First-principles data

## NaUZrSe4 [#74]
r2SCAN+rVV10 results
average Bader charge of Na: 0.85 e
average Bader charge of U: 1.90 e
average Bader charge of Zr: 2.00 e
average Bader charge of Se: -1.19 e

## KGdGeS4 [#4]
r2SCAN+rVV10 results
average Bader charge of K: 0.85 e
average Bader charge of Gd: 1.96 e
average Bader charge of Ge: 1.40 e
average Bader charge of S: -1.05 e

## NaCa2SbO [#123]
r²SCAN results
average Bader charge of Na: 0.82 e
average Bader charge of Ca: 1.43 e
average Bader charge of Sb: -2.12 e
average Bader charge of O: -1.57 e

## ReGaGe [#107]
r²SCAN results
average Bader charge of Re: -0.41 e
average Bader charge of Ga: 0.39 e
average Bader charge of Ge: 0.02 e

## C14H14CuN8O12 [#2]
r2SCAN+rVV10 results
average Bader charge of Cu: 1.27 e
average Bader charge of C: 0.33 e
average Bader charge of O: -0.66 e
average Bader charge of N: -0.36 e
average Bader charge of H: 0.35 e

## TiWMoMn [#216]
r²SCAN results
average Bader charge of Ti: 1.25 e
average Bader charge of W: -0.40 e
average Bader charge of Mo: -0.48 e
average Bader charge of Mn: -0.36 e

## ZrW6Mo [#123]
r²SCAN results
average Bader charge of Zr: 1.26 e
average Bader charge of W: -0.24 e
average Bader charge of Mo: 0.16 e

## YCuZnGe2 [#119]
r²SCAN results
average Bader charge of Y: 1.67 e
average Bader charge of Cu: -0.15 e
average Bader charge of Zn: 0.16 e
average Bader charge of Ge: -0.84 e

## Sr6SbP3 [#11]
r2SCAN+rVV10 results
average Bader charge of Sr: 1.39 e
average Bader charge of Sb: -2.06 e
average Bader charge of P: -2.10 e

## LuTiO3Br [#12]
r²SCAN results
average Bader charge of Lu: 2.18 e
average Bader charge of Ti: 2.34 e
average Bader charge of O: -1.26 e
average Bader charge of Br: -0.73 e

## HfNiIrSn [F-43m]
r²SCAN results
average Bader charge of Hf: 1.70 e
average Bader charge of Ni: -0.39 e
average Bader charge of Ir: -1.71 e
average Bader charge of Sn: 0.39 e

## ScRhAl [#189]
r²SCAN results
average Bader charge of Sc: 1.58 e
average Bader charge of Rh: -2.92 e
average Bader charge of Al: 1.34 e

## Sc4Rh5In [#123]
r²SCAN results
average Bader charge of Sc: 1.58 e
average Bader charge of Rh: -1.37 e
average Bader charge of In: 0.56 e

## Pd5Ag4Au [#123]
r²SCAN results
average Bader charge of Pd: -0.09 e
average Bader charge of Ag: 0.13 e
average Bader charge of Au: -0.07 e

## FrOCN [#46]
r²SCAN results
average Bader charge of Fr: 0.91 e
average Bader charge of C: 1.92 e
average Bader charge of O: -1.32 e
average Bader charge of N: -1.51 e

## TiAlGe [#63]
r²SCAN results
average Bader charge of Ti: 1.10 e
average Bader charge of Al: -0.01 e
average Bader charge of Ge: -1.09 e